Within HSE06+D3, TiPt2S3Se3 in P3m1, #156 ((0001) in-plane biaxial strain of -1.6%) is found to have a (0001) out-of-plane strain of 1.990 %. Fe4PtNi in P6/mmm, #191 ((0001) in-plane biaxial strain of +1%) was studied in GGA-PBEsol, where its (0001) out-of-plane strain equals -0.352 %. cesium vanadium trichloride (CsVCl3) in P63/mmc, #194 ((0001) in-plane biaxial strain of +1%) was studied in r²SCAN (remark: doubtful: the run may have ended in a false, metastable or unconverged electronic or spin state), where its (0001) out-of-plane strain equals -0.305 %. Pb3SSe2 in P-3m1 (+0.75% biaxial strain in the (0001) plane) was studied in r²SCAN, where its (0001) out-of-plane strain equals -0.787 %. HfV3O6 in R-3, #148 ((0001) in-plane biaxial strain of -0.8%) was studied in HSE, where its (0001) out-of-plane strain equals 0.599 %. Ga2Al5Sb7 in R3m, #160 ((0001) in-plane biaxial strain of +2%) was studied in r²SCAN, where its (0001) out-of-plane strain equals -0.953 %. LaLuAsBi in R3m, #160 ((0001) in-plane biaxial strain of +1.5%) was studied in r²SCAN, where its (0001) out-of-plane strain equals -1.378 %. Within r²SCAN, Cu2HfP2 in P-3m1, #164 ((0001) in-plane biaxial strain of -1%) is found to have a (0001) out-of-plane strain of 0.719 %.